DFT-r2SCAN predicts that Sc3FePd2 (space group P4/mmm) has a hyperbolic window width of 0.00 eV and a mean imaginary dielectric constant ε₂ due to interband transitions at wavelengths of 800 to 2500 nm of 25.
DFT-r2SCAN predicts that PdAuAl (space group Cmcm) has a hyperbolic window width of 0.00 eV and a mean imaginary dielectric constant ε₂ due to interband transitions at wavelengths of 800 to 2500 nm of 22.
DFT-r2SCAN predicts that La2YAg2 (space group P4/mbm) has a hyperbolic window width of 0.00 eV and a mean imaginary dielectric constant ε₂ due to interband transitions at wavelengths of 800 to 2500 nm of 48.
DFT-r2SCAN gives LaAgIn2 (space group Cmcm) a hyperbolic window width of 0.00 eV and a mean imaginary dielectric constant ε₂ due to interband transitions at wavelengths of 800 to 2500 nm of 23.